First-principles data

At the DFT-r2SCAN level, a Ta substitutional on Sc in scandium aluminum germanide (ScAlGe) in P4/nmm (1 out of 8) shows a unit-cell parameter a of 3.844 Å, a unit cell dimension c of 7.187 Å, a ⟨d⟩ from the doped site to its 9 NNs of 2.834 Å and a lattice volume change on a per-atom basis of -1.280 %.
At the DFT-r2SCAN level, a N substitutional on Te in rock-salt gallium(II) telluride in Fm-3m (1 out of 16) shows a density of states N(E) averaged over approximately EF ± 0.4 eV of 0.365 states/eV per atom.
At the AM05 level, a Zn substitutional on Si in vanadium disilicide in P3_212 (1 out of 18) shows a density of states N(E) averaged over approximately EF ± 0.4 eV of 0.462 states/eV per atom.
At the DFT-HSE06 level, Zr2Rh2InGa intermetallic in Amm2 shows a density of states N(E) averaged over approximately EF ± 0.4 eV of 0.542 states/eV per atom.
According to DFT-PBEsol, Sc3RuCo2Sn3 in P-62m has a unit-cell parameter a of 7.391 Å, a unit cell dimension c of 3.301 Å, a calculated density of 7.551 g cm⁻³, a ⟨dNN⟩ of 2.708 Å and a smallest interatomic separation of 2.641 Å.
According to mBEEF, a neutral H interstitial defect in Se1 Te3 W2 in P-3m1 (48-atom supercell, elemental reference states) (remark: doubtful: it includes the strain energy of another functional's geometry) has an energy of formation of 1.0 eV.
According to DFT-r2SCAN, the (11-20) surface of Y4SnC2Bi in P-6m2 (7.2 Å film) has a workfunction of 2.5 eV.
According to DFT (LDA), the (110) surface of Tl2Cu2SnSe4 in Fmm2 (16.0 Å film) (remark: doubtful: the cells may differ in a second way, such as a distortion that only some of them made, so their differences needn't come from the stated change) has an electron affinity χ of 4.7 eV.